Computed values

[DFT-r2SCAN] KFeBO3 (space group P212121): magnetic moment = 0.00 Bohr magnetons per atom
[DFT-PBE] Ni (space group Fm-3m): magnetic moment = 0.64 Bohr magnetons per atom [experiment: saturation moment per atom = 0.6 μB (fcc)]
[DFT-PBE] SrCo2Al9 (space group P6/mmm): magnetic moment = 0.00 Bohr magnetons per atom
[DFT-r2SCAN] L12 Ni3Fe (space group Pm-3m): magnetic moment = 1.31 Bohr magnetons per atom [experiment: saturation moment per atom = 1.22 μB (single crystal, 300 K, atomically ordered, volume magnetization)]
[DFT-PBEsol] O'3-NaNiO2, ε_biax = -2.4% in the (001) plane: magnetic moment = 0.25 Bohr magnetons per atom
[RPBE] rhombohedral perovskite LaMnO3: magnetic moment = 0.80 Bohr magnetons per atom
[DFT-PBEsol] Ru2Co3Au3 (space group P4mm), uniaxial strain ε = +1% along [100]: magnetic moment = 0.92 Bohr magnetons per atom
[AM05] Mg7Ti (space group P-6m2), ε_biax = +1.5% in the (0001) plane, all other strains zero: magnetic moment = 0.17 Bohr magnetons per atom